DFT results

## Hf$_{2}$NiAsP (10$\bar{1}$0) surface (space group P6$_{3}$/mmc, no. 194), film 9.8 angstroms in thickness
HISS results
workfunction: 3.95 eV

## HfZrMoSi$_{2}$ (space group Cmmm, no. 65)
WC results
calculated bandgap: 0.00 eV

## MgPd$_{3}$P (010) surface (space group P2$_{1}$/m, no. 11), film 5.9 angstroms in thickness
HSE12s results
electronic DOS in a window of about ±0.2 eV centered on the Fermi energy: 0.336 states/eV per atom

## D03 Fe$_{3}$Ga (space group Fm$\bar{3}$m, no. 225), titanium replacing iron (next to 4 Fe and 4 Ga), 1-in-24 replacement
DFT (r2SCAN) results
remark: doubtful
electronic DOS in a window of about ±0.4 eV centered on the Fermi energy: 0.712 states/eV per atom
spin polarization ratio near the Fermi energy: -53.38 %
total spin moment per cell: 58.2 Bohr magnetons
maximum site-projected spin moment: 2.842 Bohr magnetons